Calculated properties

1. CH2C(ads) → CH2(ads) + C(ads) on Ir(111): rev-vdW-DF2 (remark: this method missed its lab check; further bonds break past the saddle) activation barrier relative to the adsorbed reactant 1.86 eV
2. CH3CH(CH3)NC(CH3)NC(CH3)CH3* -> CH3CH(CH3)NC(CH3)NC(CH2)CH3* + H* on δ-Ni2Si(100) with Ni termination, in the b < a < c setting: RPBE//rev-vdW-DF2 activation barrier relative to the adsorbed reactant 0.73 eV, E_TS relative to the gas-phase reactant 0.13 eV
3. reaction NbH3(cyclo[CCHCHCHCH])(Cp)* → NbH3(Cp)* + cyclo[CCHCHCHCH]* on Si-terminated NbSi2(10-12): optB88-vdW//rev-vdW-DF2 (remark: the same calculation in rev-vdW-DF2 missed its lab check) activation barrier relative to the adsorbed reactant 1.13 eV
4. the reaction (CH3)3CNH* → (CH3)3CN* + H* on Mo/Si-terminated tetragonal MoSi2(110): rev-vdW-DF2 (remark: this method missed its lab check) activation barrier relative to the adsorbed reactant 0.66 eV
5. the reaction Al(N(CH3)2)Br2* → AlBr2* + N(CH3)2* on Al-terminated Al3Ti(110): r2SCAN+rVV10//rev-vdW-DF2 (remark: the same calculation in rev-vdW-DF2 missed its lab check) activation barrier relative to the adsorbed reactant 0.97 eV, E_TS relative to the gas-phase reactant -1.71 eV
6. reaction RhCp(CO)2* → Rh(cyclo[CCHCHCHCH])(CO)2* + H* on Rh(111) precovered with 5.7 NH per nm², 1.57 nm² cell: rev-vdW-DF2 (remark: this method missed its lab check on clean surfaces' barriers) activation barrier relative to the adsorbed reactant 1.26 eV, E_TS relative to the gas-phase reactant -1.19 eV, TS energy shift, covered minus clean surface, gas-referenced 1.45 eV
7. the reaction Al(CH3)Cl2* → Al(CH3)Cl* + Cl* on Al/Sc-terminated Al3Sc(111): optB88-vdW//rev-vdW-DF2 (remark: the same calculation in rev-vdW-DF2 missed its lab check) activation barrier relative to the adsorbed reactant 0.06 eV, E_TS relative to the gas-phase reactant -1.67 eV
8. SiH2F2_ads → SiHF2_ads + H_ads on silicon-terminated CoSi2(111): RPBE//rev-vdW-DF2 (remark: the saddle is mainly another motion than the bond's breaking) activation barrier relative to the adsorbed reactant 0.49 eV, E_TS relative to the gas-phase reactant 0.58 eV
9. decomposition step of surface-bound cyclic CCCH2CHCHCHCHCH to cyclic CCCH2CHCHCCHCH plus adsorbed H on Al/Ir-terminated IrAl(110): rev-vdW-DF2 (remark: this method missed its lab check) activation barrier relative to the adsorbed reactant 1.39 eV
10. reaction Al(CH3)3* → Al(CH3)2* + CH3* on Al-terminated θ-CuAl2(001) precovered with 1.6 hfac per nm², 1.83 nm² cell, hfac: hexafluoroacetylacetonate: RPBE//rev-vdW-DF2 (remark: the surface itself rearranges; the barrier may be far too high, as the path may not begin at the reactant's lowest pose; the layer rearranges into a higher form than its reference, and a lower one may exist) activation barrier relative to the adsorbed reactant 0.65 eV
11. surface reaction AlF2_ads → AlF_ads + F_ads on single-crystal Mo(110): optB88-vdW//rev-vdW-DF2 (remark: the same calculation in rev-vdW-DF2 missed its lab check) activation barrier relative to the adsorbed reactant 0.51 eV
12. decomposition of surface-bound RuF3 to RuF2* and F* on Ru/Si-terminated CsCl-type RuSi (110): optB88-vdW//rev-vdW-DF2 (remark: the same calculation in rev-vdW-DF2 missed its lab check) activation barrier relative to the adsorbed reactant 0.22 eV
13. reaction AlH2(Me-amd)* → AlH(Me-amd)* + H* on Al/Co-terminated CoAl(110), Me-amd: N,N'-dimethylacetamidinate: r2SCAN+rVV10//rev-vdW-DF2 (remark: the same calculation in rev-vdW-DF2 missed its lab check; the slab's lower magnetic state isn't used) activation barrier relative to the adsorbed reactant 0.04 eV, E_TS relative to the gas-phase reactant -4.21 eV
14. CH3CH(CH3)NCHCNC(CH3)CH3_ads → CH3CH(CH3)NCHCNC(CH2)CH3_ads + H_ads on silicon-terminated NiSi2(111): RPBE//rev-vdW-DF2 activation barrier relative to the adsorbed reactant 0.78 eV
15. cyclo[CCCHCHCH](a) → cyclo[CCCCHCH](a) + H(a) step on a RuAl(100) slab with Al termination: rev-vdW-DF2 (remark: this method missed its lab check) activation barrier relative to the adsorbed reactant 2.23 eV
16. dissociation of Ta(cyclo[CCHCHCHCH])(CO)4* into Ta(CO)4* and cyclo[CCHCHCHCH]* on the Si-terminated TaSi2(10-12) surface: rev-vdW-DF2 (remark: this method missed its lab check; the surface itself rearranges; the barrier may be far too high, as the path may not begin at the reactant's lowest pose) activation barrier relative to the adsorbed reactant 0.98 eV
17. the reaction COOH* → CO* + OH* on N/Ti-terminated TiN(100): r2SCAN+rVV10//rev-vdW-DF2 (remark: the same calculation in rev-vdW-DF2 missed its lab check; the saddle is mainly another motion than the bond's breaking) activation barrier relative to the adsorbed reactant 0.39 eV
18. reaction Mo((CH3)3CNH)((CH3)3CN)(NH2)* → Mo((CH3)3CNH)((CH3)3CN)(NH)* + H* on Mo/N-terminated β-Mo2N(001): optB88-vdW//rev-vdW-DF2 (remark: the same calculation in rev-vdW-DF2 missed its lab check; the program warned about an electronic state) activation barrier relative to the adsorbed reactant 1.18 eV
19. the reaction CNH2* → CNH* + H* on Si-terminated PtSi(011) (axes b < a < c): RPBE//rev-vdW-DF2 (remark: the surface itself rearranges) activation barrier relative to the adsorbed reactant 0.89 eV
20. Ta(CH3)2NCl2* → Ta(CH3)NCl2* + CH3* on the N-terminated ε-TaN(10-11) surface: optB88-vdW//rev-vdW-DF2 (remark: the same calculation in rev-vdW-DF2 missed its lab check) activation barrier relative to the adsorbed reactant 0.35 eV
21. the reaction CH3CH2I* → CH2CH2I* + H* on Ru(0001) precovered with 5.9 CH3 per nm², 1.02 nm² cell: r2SCAN+rVV10//rev-vdW-DF2 (remark: the same calculation in rev-vdW-DF2 missed its lab check on clean surfaces' barriers; the saddle is mainly another motion than the bond's breaking; further bonds break past the saddle; the top lies below the separated reactants or products) activation barrier relative to the adsorbed reactant 0.04 eV
22. the reaction SiClN(C(CH3)(NCH3))(CH3)* → Me-amd* + SiCl* on Si-terminated MnP-type RhSi(011) (axes b < a < c), Me-amd: N,N'-dimethylacetamidinate: rev-vdW-DF2 (remark: this method missed its lab check) activation barrier relative to the adsorbed reactant 0.68 eV
23. surface reaction CH2CHO_ads → CHCHO_ads + H_ads on single-crystal Cu(111): optB88-vdW//rev-vdW-DF2 (remark: the same calculation in rev-vdW-DF2 missed its lab check) activation barrier relative to the adsorbed reactant 1.20 eV
24. AlH(CH3)Cl_ads → Al(CH3)Cl_ads + H_ads on aluminum-terminated Al3Ta(110): optB88-vdW//rev-vdW-DF2 (remark: the same calculation in rev-vdW-DF2 missed its lab check; the top lies below the separated reactants or products) activation barrier relative to the adsorbed reactant 0.48 eV, E_TS relative to the gas-phase reactant -1.49 eV